Simulation summary

formula & system & functional & result \\
\hline
transition state of the gas-phase ligand exchange CoCl2 + Al(N(CH3)2)3 → Co(N(CH3)2)Cl + Al(N(CH3)2)2Cl & quartet path & ωB97X-D3(BJ) & Al···Cl separation in the nascent bond 3.97 Å; Mayer's bond order for the nascent aluminum-chlorine bond 0.03 \\
the product complex of the gas-phase ligand exchange WH(O)Cl3 + AlH3 → WH2(O)Cl2 + AlH2Cl & singlet & ωB97X-V & separation of the aluminum and chlorine atoms between which the reaction forms a bond 2.29 Å; Mayer bond order of the Al–Cl bond formed in the reaction 0.67 \\